First-principles data

According to r2SCAN meta-GGA, K3RbCu2Au2Cl4Br8 (space group P-4m2) (remark: doubtful: the cell and its end members may not have kept one structure) has an energy of mixing ΔE_mix (reference states: Rb2CuAuCl2Br4 and K2CuAuCl2Br4, both in space group I4/mmm) of 0.027 meV per atom.